Computed values

Calculations on a thin (110)-oriented layer of HfC (hafnium monocarbide) (~10 Å thick, outermost Hf replaced by Nb) with PBE yield an average nearest-neighbor distance of 2.223 Å, a height difference Δz between the highest and lowest atoms of 8.114 Å and a first-neighbor distance from a substitutional site to the film's host atoms of 2.121 Å. Calculations on the (110) surface of Si2CGe (Pmn21) (9.2 Å film) with PBEsol yield an average nearest-neighbor distance of 2.006 Å, a distance between the top and bottom atomic planes of the slab of 7.747 Å and a minimum atomic pair distance r_min of 1.771 Å. Calculations on a (11-20)-oriented surface of AlGa2P3 (P3m1, #156) (7.8-Å-thick slab) with PBE yield an average nearest-neighbor distance of 2.354 Å, a distance between the top and bottom atomic planes of the slab of 6.272 Å and a minimum atomic pair distance r_min of 2.340 Å. Calculations on a (001)-oriented surface of rock salt tin carbide (4.7-Å-thick slab) with PBEsol yield an average nearest-neighbor distance of 2.311 Å, a distance between the top and bottom atomic planes of the slab of 2.337 Å and a minimum atomic pair distance r_min of 2.311 Å. Calculations on a sheet of Bi3SbSe2Te4 (Pm) (1 layer) with PBE+D3(BJ) yield an average nearest-neighbor distance of 2.987 Å, a height difference Δz between the highest and lowest atoms of 7.482 Å, a unit-cell edge length a of 4.240 Å and a b lattice parameter of 7.356 Å. With LDA, we obtain for a (010)-oriented surface of WNbCN (Cm, #8) (7.3-Å-thick slab) an average nearest-neighbor distance of 2.092 Å, a distance between the top and bottom atomic planes of the slab of 5.732 Å and a minimum atomic pair distance r_min of 1.977 Å. Calculations on a (110)-oriented surface of PtHfSi (F-43m, #216) (8.6-Å-thick slab) with PBE yield an average nearest-neighbor distance of 2.548 Å, a distance between the top and bottom atomic planes of the slab of 6.575 Å and a minimum atomic pair distance r_min of 2.457 Å. With PBE, we obtain for a thin (11-20)-oriented layer of PdTe (palladium monotelluride) (~10 Å thick, outermost Pd replaced by Ca) an average nearest-neighbor distance of 2.822 Å, a height difference Δz between the highest and lowest atoms of 9.256 Å and a first-neighbor distance from a substitutional site to the film's host atoms of 2.983 Å.